DFT-r2SCAN predicts that monoclinic ordered NiSi0.25Ge0.75 [Pm] (+2% uniaxial deformation along [010], cell otherwise fixed) has a mean nearest-neighbour (NN) spacing of 2.319 Å, a minimum first-shell coordination distance d_min of Ge of 2.329 Å and a longest center-to-vertex distance in the Ge coordination polyhedron of 2.840 Å.
DFT-PBE gives rhombohedral Al4Ga3As7 [R3m] ([1-100], [0001] shear strain component = +2.25%) a mean nearest-neighbour (NN) spacing of 2.477 Å, a minimum first-shell coordination distance d_min of Al of 2.474 Å and a longest center-to-vertex distance in the Al coordination polyhedron of 2.488 Å.
DFT-PBEsol gives Mg14CuMnO16 [P4/mmm] (-2.4% biaxial strain in the (001) plane, other dimensions held) a mean nearest-neighbour (NN) spacing of 2.040 Å, a minimum first-shell coordination distance d_min of Mn of 2.056 Å and a longest center-to-vertex distance in the Mn coordination polyhedron of 2.098 Å.
DFT-PBEsol predicts that orthorhombic AgCu2Al [Imm2] (-2.4% uniaxial deformation along [001], cell otherwise fixed) has a mean nearest-neighbour (NN) spacing of 2.596 Å, a minimum first-shell coordination distance d_min of Ag of 2.636 Å and a longest center-to-vertex distance in the Ag coordination polyhedron of 2.778 Å.
DFT-PBE gives orthorhombic Ag2Na2Cl3Br [Pmm2] (+2.4% (001) biaxial strain, out-of-plane dimension fixed) a mean nearest-neighbour (NN) spacing of 2.834 Å, a minimum first-shell coordination distance d_min of Na of 2.813 Å and a longest center-to-vertex distance in the Na coordination polyhedron of 3.052 Å.
DFT-PBE predicts that PtNiGeSi [Pm] (+3% biaxial strain in the (001) plane, other dimensions held) has a mean nearest-neighbour (NN) spacing of 2.416 Å, a minimum first-shell coordination distance d_min of Pt of 2.457 Å and a longest center-to-vertex distance in the Pt coordination polyhedron of 3.051 Å.
rev-vdW-DF2 gives CrSSe [P3m1] (+1% biaxial strain in the (0001) plane, other dimensions held) a mean nearest-neighbour (NN) spacing of 2.403 Å, a minimum first-shell coordination distance d_min of Cr of 2.327 Å and a longest center-to-vertex distance in the Cr coordination polyhedron of 2.512 Å.
DFT-PBEsol predicts that monoclinic Li2Pt7Pd7 [C2] (+1.5% (001) biaxial strain, out-of-plane dimension fixed) has a mean nearest-neighbour (NN) spacing of 2.718 Å, a minimum first-shell coordination distance d_min of Pd of 2.700 Å and a longest center-to-vertex distance in the Pd coordination polyhedron of 2.778 Å.